First-principles data

| formula | symmetry | system | method | result | experiment |
|---|---|---|---|---|---|
| alpha-quartz silicon(IV) oxide | P3$_1$21, trigonal | - | DFT-PBEsol | lattice constant a 4.958 Å; lattice constant c 5.453 Å; density 2.578 g/cm³; mean distance to the nearest neighbour 1.621 Å; shortest distance from Si to another atom 1.621 Å | a = 4.913 Å (low quartz (α-quartz)), density 2.65 g/cm³ (β-quartz (low-temperature form, trigonal), 293 K) |
| SrBa$_2$Ag$_3$AsSb$_2$ | Amm2, orthorhombic | - | DFT-r2SCAN | calculated band gap 0.0 eV | - |
| InHf$_4$C$_2$As | P-6m2, hexagonal | - | MACE-MPA-0 (machine-learned potential) | volume 17 Å³/atom | - |
| AgCuIn₂Te₄ | #121 | - | M06-HF | onset of strong absorption (10 per μm) 5.627 eV; reflectance at 589 nm 14.92 %; refractive index at 589 nm 2.259; extinction coefficient at 589 nm 0.000; refractive index at 193 nm 3.087; extinction coefficient at 193 nm 0.481 | - |
| elemental silicon | C2/m, monoclinic | - | DFT-r2SCAN | lowest optical phonon at the zone centre (negative if imaginary) 96.38 cm⁻¹ | - |
| MgV2O5 | Cmcm | +2.4% uniaxial strain along [001] | PBEsol+DMFT | largest lasting moment of a d shell in the paramagnet 1.014 μB; largest instantaneous moment of a d shell 1.592 μB | - |
| manganese aluminum | Pm-3m, cubic | (110) in-plane biaxial strain of +1% | r2SCAN+SOC | density of states within about 0.2 eV of the Fermi level 0.514 states/eV per atom; largest spin moment on one atom 3.316 μB; largest orbital moment on one atom, in size 0.012 μB | unstrained MnAl (τ, P4/mmm): ordered moment 1.94 μB (for Mn) |
| HfSSe | - | 2D slab | HSE06@PBE | ionization energy 6.3 eV | - |